Calculated properties

* gas-phase dissociative ionization e⁻ + ZnEt2(thf) → ZnEt(thf)⁺ + C2H5 + 2 e⁻, thf: tetrahydrofuran: PBE0-D3(BJ)//ωB97X-D3(BJ) (remark: not checked against measurements) thermochemical onset at 0 K 7.64 eV
* vacuum-separated Hf₀.₅Zr₀.₅O₂ (101) slab containing 5 cation planes and constructed from the nonpolar orthorhombic structure (space group Pbcn), indexed with a = 4.9 Å, b = 5.7 Å, c = 5.2 Å, alternating Hf/Zr layers, no adsorbates: HSE06 on r2SCAN+rVV10 geometries (remark: not checked against measurements) energy of the parent bulk crystal relative to the bulk monoclinic (P21/c) phase 84.1 meV per cation
* Si₃N₄(0001) (β phase, NH₂: 6.0 nm⁻², NH: 6.0 nm⁻²), B atom (in BClH2N; bonded to N and Cl, and to N of the surface) of the adsorbed product of the step N-BCl2* + NH3 → N-BCl(NH2)* + HCl (earlier: BCl3 binds at N-H and loses Cl as HCl), adsorbed at an areal density of 0.67/nm²: PBEsol ΔSCF on r2SCAN+rVV10 geometries (remark: not checked against measurements; the product may have lower forms) ΔBE(B 1s) vs. gas-phase BCl₃ (reference B bonded to 3 Cl) -4.78 eV
* SiO₂ (amorphous, surface OH: 4.1 nm⁻²), loss peak (mostly the O-H stretch of hydrogen-bonded OH bonded to Si) in the infrared difference spectrum (after less before, reacting groups only, field normal to the surface, 20 cm-1 line width) of the step O-H* + SiH3(NiPr2) → O-SiH3* + HNiPr2, 1.5 nm² surface cell: r2SCAN+rVV10 (remark: not checked against measurements; one small patch, and a learned potential made the glass; the product may have lower forms) infrared (IR) absorption intensity lost per simulation cell, as for one line of the same height 30 km/mol
* amorphous gallium zinc oxide (Ga:Zn = 5:1 in atomic ratio) with interstitial hydrogen, 174-atom cell, configuration 2, Fermi energy at the conduction band edge, ½H₂ reference: r2SCAN meta-GGA (remark: a learned potential made the glass; not checked against measurements; includes a lasting rearrangement of the glass) lowest formation energy over all sites for a hydroxyl next to two trapped electrons at charge -1 0.13 eV
* InN in P6₃mc, Si on In's site at the I2 stacking fault on (0001), defect charge of +1: HSE06 on r2SCAN geometries (remark: not checked against measurements) dopant segregation energy at the site closest to the fault plane, taken from the side of the polar fault with the lower dopant energy, negative values meaning segregation is favored 0.132 eV, minimum segregation energy over sites near the planar fault, for the side of the polar fault on which the defect has the lower energy, negative if bound to the fault -0.005 eV
* dipolar dissociation (DD) channel e⁻ + OsO₂Cl → O⁻ + [OsOCl]⁺ + e⁻ (gas phase): CCSD(T)//ωB97X-D3(BJ) (remark: not checked against measurements; some of this molecule's thresholds have a large triples correction; a ground state's spin is unsure) thermochemical onset at 0 K 13.94 eV
* polar orthorhombic HfO₂ (space group Pca2_1) with 3.12% of the cations replaced by Al and 3.12% by Ta, zero stress, one Hf₃₀AlTaO₆₄ SQS supercell, coherent switching, oxygen moving across the cation planes, Pbcm pathway: DFT-LDA (remark: not checked against measurements) polarization reversal barrier 158.4 meV per formula unit, energy difference between the reversed and initial states at fixed dopant positions -1.5 meV per formula unit, spontaneous polarization Ps (half the switched charge along c) 69.7 μC/cm2
* RuCp2 adsorbed on bare wurtzite ZnO(10-10), molecular adsorption, coverage 0.75 nm⁻²: r2SCAN+rVV10 net Bader charge of the adsorbate 0.17 e, shift in the local vacuum level above the surface upon adsorption -1.13 eV
* reaction of HCl with GeH₂(SiH₃)₂ in water to give GeH₂Cl(SiH₃) and SiH₄, solutes in molecular (undissociated) form, 1 M in pure water, implicit solvation only: r2SCAN-D4/SMD//B3LYP-D4 (remark: checked against only a few measurements) ΔrG(25 °C) -50.9 kJ/mol
* Si(100)-(2×1) passivated with one H per dimer atom (two per dimer), etch step (*Si)2(*SiH)SiH + H2O2(g) → (*Si)2SiH(OH) + *SiH(OH) (H2O2 breaking the Si-Si dimer bond), 1.18 nm² supercell: rev-vdW-DF2//r2SCAN+rVV10 (remark: not checked against measurements) binding energy of the reactant on the surface before reaction (negative if bound) -0.21 eV, reaction energy relative to the separated reactants, at the most favorable site found -4.98 eV
* thermal ALD of PtSi on Si-terminated PtSi(011) (axes b < a < c) from Pt(CH3)2(cod), then SiH2I2, doses: 10 Pa for 2 s then 100 Pa for 10 s, with 5 s purges, cod: 1,5-cyclooctadiene: a mean-field microkinetic model on r2SCAN+rVV10//rev-vdW-DF2 (worse than guessing on published processes) (remark: this model missed its lab check; growth from the precursor alone may be false; the model has no sink for the precursor's carbon, so any that stays limits growth; some by-products' volatility is assumed; saturation is unsure, as dense layers rebuild the surface; no growth of PtSi, with solid SiC favoured; that may be false, as this functional puts deposition too far uphill; not yet steady) net Pt loading per cycle at T = 100 °C 0.00 atoms/nm², net Si loading per cycle at T = 100 °C 0.00 atoms/nm²
* P substituting for Ru at the Σ3 (112)[1-10] symmetric tilt grain boundary in CsCl-type RuAl, GB solute coverage = 4.59 atoms nm⁻²: LAK + Landauer transport (remark: the same calculation in r2SCAN missed its lab check on pure metals' clean boundaries; the solute changed the boundary's structure; may not be converged) ΔγGB (specific resistance change from the clean GB) 1.57 fΩ m², RA 2.27 fΩ m², mean electron reflectivity 75.6 %, ballistic Landauer conductance per unit area 0.3334 ×10¹⁵ S/m²
* reaction [RuF₂(H₂O)₄]⁺ + F⁻ ⇌ [RuF₃(H₂O)₃] + H₂O in aqueous solution: r2SCAN-D4/SMD//B3LYP-D4 with 12 explicit outer waters (remark: the same calculation in ωB97M-V/SMD missed its lab check; the method's mean absolute error on like measurements is 1.9 log units) log10 of the association constant at 25 °C -1.2
* amorphous InGaZnO₄, In atom (neighbours O at 2.05, 2.09, 2.13, 2.13 and 2.22 Å; nearest metal Zn at 2.95 Å; 2.86 Å from the defect) at interstitial H (charge 0; as H on metal; nearest metals Zn at 1.7 Å, In at 1.9 Å, Ga at 2.8 Å, Zn at 2.8 Å and In at 2.9 Å): HSE06 on r2SCAN geometries (remark: a learned potential made the glass; the structure isn't a minimum in HSE06; this method's Ga and In couplings were 30 to 70% too small in two measured radicals; the isotropic part lacks core polarization; this form is never the stable one in HSE06) ¹¹⁵In Fermi contact hyperfine coupling -29.2 MHz, A_min(¹¹⁵In) (hyperfine principal value of smallest magnitude) -28.8 MHz, principal value of A(¹¹⁵In) with the second-largest magnitude -29.2 MHz, A_max(¹¹⁵In) (hyperfine principal value of largest magnitude) -29.5 MHz
* 4H-SiC in P63mc, Cl on C's site next to a vacancy of Si, 4H polytype, charge 0, spin 1/2, on the hexagonal site of C and the quasi-cubic site of Si, about C1 symmetry, nucleus: Cl with 3 Si at 2.26 to 2.28 Å, part of the defect, 3.02 Å from the atom with the most spin: r2SCAN on HSE06 geometries (remark: the isotropic part lacks core polarization; in a test radical the isotropic part was over 25% off the all-electron value) isotropic hyperfine parameter A_iso of chlorine-35 -3.44 MHz, anisotropic HFCC b for ³⁵Cl (A∥ = a_iso + 2b) 0.73 MHz